First-principles data

compound; system; functional; remark; result
one Sb atom filling a single Sc vacancy 4.9 Å beneath the Al/Sc-terminated (111) facet of Al3Sc; -; rev-vdW-DF2; this method missed its lab check on pure metals; ΔE for host + SbH3(g) → host with Sb in place of one Sc + 3/2 H2(g) + Sc(s) 2.25 eV
Cu at the Σ5 (210)[001] symmetric tilt grain boundary in bcc Mo; substituting on the most open Mo site, one solute atom per 0.89 nm²; r2SCAN; this method missed its lab check; dopant or impurity segregation energy, bulk Mo substitutional site as zero (negative if trapped) -0.27 eV
Ta(CH3)3Cl2* + NH3* formation from Ta(CH3)3(NH3)Cl2* on the (10-11) plane of ε-TaN with a terminating N layer; -; r²SCAN+rVV10//rev-vdW-DF2; "the same calculation in rev-vdW-DF2 missed its lab check; the barrier may be far too high, as the path may not begin at the reactant's lowest pose"; barrier height from the adsorbed reactant to the transition state 1.02 eV
Ca/Hf co-substituted wurtzite GaN with cation-site fractions of 25% Ca and 25% Hf; stress-free, one quasi-random Ga24Ca12Hf12N48 cell, uniform polarization reversal through the layered hexagonal structure; LDA; "the same calculation in r2SCAN+rVV10 missed its lab check; real films switch at far lower fields"; "homogeneous-switching coercive field from the path's steepest slope, forward 10.1 MV/cm; intrinsic coercive field for backward switching, from the steepest slope of the energy path 11.5 MV/cm"